crystal; space group; method; result
HgMnGa₄S₈; P4̄; r2SCAN; "average Hg Bader charge 0.60 e; average Mn Bader charge 1.25 e; average Ga Bader charge 1.32 e; average S Bader charge -0.89 e"
LiAuS; Fddd; r2SCAN; "average Li Bader charge 0.90 e; average Au Bader charge 0.04 e; average S Bader charge -0.94 e"
LuSc(BO₃)₂; R3̄; r2SCAN; "average Lu Bader charge 2.30 e; average Sc Bader charge 2.19 e; average B Bader charge 2.42 e; average O Bader charge -1.55 e"
Ba6PdPt2; P-31m; r2SCAN+rVV10; "average Ba Bader charge 0.84 e; average Pd Bader charge -1.57 e; average Pt Bader charge -1.74 e"
Cu₃MgCr₈Se₁₆; R3m; r2SCAN; "average Cu Bader charge 0.50 e; average Mg Bader charge 1.64 e; average Cr Bader charge 1.25 e; average Se Bader charge -0.82 e"
BaRhIn₄; Cmcm; r2SCAN; "average Ba Bader charge 1.15 e; average Rh Bader charge -1.05 e; average In Bader charge -0.03 e"
Ti₅Fe₄Ga; P4/mmm; r2SCAN; "average Ti Bader charge 1.20 e; average Fe Bader charge -1.23 e; average Ga Bader charge -1.07 e"
Cs₄AgAuI₂; P2/m; r2SCAN+rVV10; "average Cs Bader charge 0.78 e; average Ag Bader charge -0.71 e; average Au Bader charge -0.80 e; average I Bader charge -0.81 e"
Sc4Pt2Zn3; P-3m1; r2SCAN; "average Sc Bader charge 1.55 e; average Pt Bader charge -2.20 e; average Zn Bader charge -0.60 e"
Sc3Hf4Zr2; P-1; r2SCAN; "average Sc Bader charge 1.15 e; average Hf Bader charge -0.77 e; average Zr Bader charge -0.18 e"
Hf₂PdSi₂; P4/mbm; r2SCAN; "average Hf Bader charge 1.52 e; average Pd Bader charge -1.13 e; average Si Bader charge -0.95 e"
Cs₂U₂S₅; Cmce; r2SCAN+rVV10; "average Cs Bader charge 0.79 e; average U Bader charge 2.10 e; average S Bader charge -1.15 e"
CsK4GaO4; Pbca; r2SCAN; "average Cs Bader charge 0.78 e; average K Bader charge 0.80 e; average Ga Bader charge 1.75 e; average O Bader charge -1.44 e"
Cd(NH₃)₂F₂; C2/m; r2SCAN+rVV10; "average Cd Bader charge 1.36 e; average N Bader charge -1.20 e; average H Bader charge 0.44 e; average F Bader charge -0.81 e"
Ca₂MgRh₄Ga₃; P4̄m2; r2SCAN; "average Ca Bader charge 1.44 e; average Mg Bader charge 1.50 e; average Rh Bader charge -1.22 e; average Ga Bader charge 0.16 e"
Sr₃Ca₂Mg₄; P3̄m1; r2SCAN; "average Sr Bader charge 1.06 e; average Ca Bader charge 1.13 e; average Mg Bader charge -1.36 e"
ScV4Mn5; P4/mmm; r2SCAN; "average Sc Bader charge 1.25 e; average V Bader charge 0.52 e; average Mn Bader charge -0.67 e"
Cs₂ThI₈; C2/m; r2SCAN+rVV10; "average Cs Bader charge 0.84 e; average Th Bader charge 2.26 e; average I Bader charge -0.49 e"
CsCrPuCl₆; C2; r2SCAN+U; "average Cs Bader charge 0.91 e; average Cr Bader charge 1.40 e; average Pu Bader charge 2.06 e; average Cl Bader charge -0.73 e"
La₄InSbN; Cmcm; r2SCAN+rVV10; "average La Bader charge 1.37 e; average In Bader charge -1.83 e; average Sb Bader charge -1.84 e; average N Bader charge -1.81 e"
NiRh₄Pt₄; I4/mmm; r2SCAN; "average Ni Bader charge 0.47 e; average Rh Bader charge 0.14 e; average Pt Bader charge -0.26 e"
sodium yttrium sulfide; R3̄m; r2SCAN; "average Na Bader charge 0.87 e; average Y Bader charge 2.04 e; average S Bader charge -1.45 e"
ordered Cd₀.₅Zn₀.₅S; R3m; r2SCAN; "average Cd Bader charge 0.92 e; average Zn Bader charge 0.98 e; average S Bader charge -0.95 e"
LiMnAlO₄; Imma; r2SCAN+U; "average Li Bader charge 0.90 e; average Mn Bader charge 2.00 e; average Al Bader charge 2.58 e; average O Bader charge -1.37 e"
Mg₃₀ZnSnO₃₂; P4/mmm; r2SCAN; "average Mg Bader charge 1.74 e; average Zn Bader charge 1.28 e; average Sn Bader charge 1.38 e; average O Bader charge -1.72 e"
TiFe₂Ni; P4/mmm; r2SCAN; "average Ti Bader charge 1.33 e; average Fe Bader charge -0.25 e; average Ni Bader charge -0.83 e"
KLuBeS3; Cmcm; r2SCAN; "average K Bader charge 0.84 e; average Lu Bader charge 1.99 e; average Be Bader charge 1.67 e; average S Bader charge -1.50 e"
Ti₂VO₅(OH); P2₁/c; r2SCAN+U; "average Ti Bader charge 2.40 e; average V Bader charge 2.00 e; average O Bader charge -1.24 e; average H Bader charge 0.63 e"
Rb₃Ge₂I₇; I4/mmm; r2SCAN+rVV10; "average Rb Bader charge 0.86 e; average Ge Bader charge 0.74 e; average I Bader charge -0.58 e"
Zr₂IrGa₂; P4/mbm; r2SCAN; "average Zr Bader charge 1.52 e; average Ir Bader charge -1.60 e; average Ga Bader charge -0.72 e"
Pd₆BiSb; P4/mmm; r2SCAN; "average Pd Bader charge -0.21 e; average Bi Bader charge 0.65 e; average Sb Bader charge 0.59 e"
Mn₃Ni₂Si; Fd3̄m; r2SCAN; "average Mn Bader charge 0.47 e; average Ni Bader charge -0.76 e; average Si Bader charge 0.12 e"